Calculated properties

- monoclinic Ta2Lu2O7Cl2 (C2/m): r2SCAN electron effective mass me* along the b direction 0.72 m_e, electron effective mass along c 1.9 m_e